Calculations on YHSe (space group No. 187) with DFT (r2SCAN) yield a bulk modulus B0 of 87 GPa.
Calculations on InRbTe (space group No. 62) with G0W0@r2SCAN yield a computed G₀W₀ quasiparticle band gap of 1.73 eV.
With DFT (r2SCAN), we obtain for the (130) face of ZnCa2As2 (space group No. 36) a r2SCAN-calculated energy of nondissociative adsorption of N2 of -0.24 eV.
Calculations on Sc5GeSe5 (space group No. 12) with DFT (r2SCAN) yield an average volume per atom of 22.1 Å3/atom.
Calculations on the Vac_Cu[0] defect in chalcopyrite copper gallium sulfide (space group No. 122) (Cu-rich limit) with DFT (r2SCAN) yield a defect formation enthalpy ΔHf of 0.60 eV.
With hybrid DFT (HSE06), we obtain for SrSe3 (space group No. 113) a computed minimum vertical gap between the valence and conduction bands of 2.05 eV and a computed E_gap with SO coupling of 1.95 eV.
Calculations on the (0001) face of Zn17La2 (space group No. 166) with DFT (r2SCAN) yield a r2SCAN-calculated energy of nondissociative adsorption of N2 of -0.32 eV.
With r2SCAN+rVV10, we obtain for Ge13Sb13Te32 (space group P1) a net magnetization of 0.00 μ_B/atom.
With DFT (r2SCAN), we obtain for Mn31AgN32 (space group No. 139) a site magnetic moment (max.) of 3.45 μ_B, a saturation magnetization of 0.10 T, a modulus of the electron spin polarization P(EF) of 2 % and a lowest energy among non-FM spin configurations, referenced to FM of -116 meV per magnetic atom.
With DFT (r2SCAN), we obtain for SnTi2O5 (space group No. 11) a heat of formation of -2.74 eV per atom.
Calculations on AgIr4B3 (space group No. 47) with DFT (r2SCAN) yield a density of 15.79 g/cm3, a cohesive energy of 6.44 eV per atom and a DOS(EF) of 0.327 per eV per atom.
Calculations on InNaSb (space group No. 164) with DFT (r2SCAN) yield a heat of formation of -0.38 eV per atom.